{"formula": "trigonal Co₂NiSi₆", "sg": "P3̄m1, #164", "xc": "PBE", "density of electronic states g(E) within roughly 0.2 eV on either side of the Fermi level [states/eV per atom]": 0.223}
{"formula": "orthorhombic Ru₁₁Rh", "sg": "Amm2, #38", "xc": "r2SCAN+D3(BJ)-ATM", "density of electronic states g(E) within roughly 0.4 eV on either side of the Fermi level [states/eV per atom]": 0.790}
{"formula": "monoclinic ScTaO₄(010) surface", "sg": "C2/c, #15", "case": "t_film = 16.2 Å", "xc": "HSE03", "calculated band-gap energy [eV]": 4.89}
{"formula": "trigonal Cs₂PtC₂", "sg": "P3̄m1, #164", "xc": "r2SCAN", "formation energy per atom [eV atom⁻¹]": -0.23}
{"formula": "trigonal ordered ZnS₀.₇₅Se₀.₂₅(112̄0) surface", "sg": "P3m1, #156", "case": "t_film = 5.7 Å", "xc": "revPBE", "E_vac − E_CBM [eV]": 3.25}
{"formula": "cubic LiCrRu₂(110) surface", "sg": "Fm3̄m, #225", "case": "t_film = 10.3 Å", "xc": "LDA", "remark": "doubtful: it includes the strain energy of another functional's geometry", "surface energy per unit area [J m-2]": 2.57}
{"formula": "tetragonal CrSi₂", "sg": "I4/mmm, #139", "case": "neutral missing chromium atom, 27-site supercell, μ_Cr at the Cr-rich limit", "xc": "r2SCAN", "remark": "doubtful: it includes the strain energy of another functional's geometry", "formation energy [eV]": 3.20}
{"formula": "tetragonal Li₂FeNiO₄", "sg": "I4̄m2, #119", "xc": "PW91", "remark": "doubtful: it includes the strain energy of another functional's geometry", "formation energy per atom [eV atom⁻¹]": -1.47}